Simulation summary

Calculations on PH3 adsorbed on α-cristobalite SiO2(101) with 4.9 NH2 per nm² (coverage 0.61 per nm², intact) with r²SCAN+rVV10 (remark: the surface is metastable, as it has a lower form) yield a min. nonbonded d(P···H), P in adsorbate, H in surface of 2.73 Å and a largest-magnitude change in P-H bond length on adsorption (signed) of -0.005 Å.